DFT results

Q: What does r2SCAN+rVV10 give for a 4-atom Mn cluster on α-cristobalite SiO2(101) with 2.4 OSiMe3 and 2.4 OH per nm² (lowest heaped or upright form) (remark: may include a change of the surface itself; an atom lies within the surface; its magnetic state differs between methods)?
A: The minimum intra-cluster Mn-Mn bond length is 2.70 Å, the shortest distance to a surface O atom is 2.31 Å, the net Bader charge of the cluster is 0.24 e, the sum of the Hirshfeld spin moments of the cluster atoms is 19.5 Bohr magnetons and the energy to detach the cluster from the support with its shape held frozen (positive if bound) is 0.54 eV.

Q: What does r2SCAN+rVV10 give for cluster of 2 Re atoms on freestanding single-layer MoS₂ with one S vacancy per 16 top-layer S sites (lowest-energy structure found, unreacted with the surface) (remark: this method missed its lab check; rests on an intact structure that is metastable against reacting with the surface; the flat form isn't level)?
A: The E_form per atom (vs. bulk metal) is 3.38 eV and the cluster binding energy per atom with respect to atoms in vacuum (> 0 if bound) is 4.58 eV.

Task: estimate the PBEsol on r2SCAN geometries result for the recoil ejection of F from the surface of fluorinated (1̄11) surface of monoclinic ZrO₂ with 18.0 fluorine atoms per square nanometer (fluorine at the very top of the slab, attached through 1 F–Zr bond, recoiling perpendicularly outward, 0 K, 1.33 nm² cell) (remark: not checked against measurements).
Answer: rigid dissociation energy for loss of neutral F (no atoms relaxed) 6.95 eV

Task: estimate the ωB97M-V/SMD//B3LYP-D4 result for the fourth transition state in the aqueous cleavage of the Si-Si bond of SiF3-SiH2OH (a cluster model of silicon) by HF2⁻ (3 further explicit waters, etchant at 1 mol/L, associative path; at this point: Si-O forms).
Answer: q_IAO(central Si) 2.09 e, IAO partial charge of the leaving silicon atom 0.14 e and Si-O WBO (bond being formed) 0.05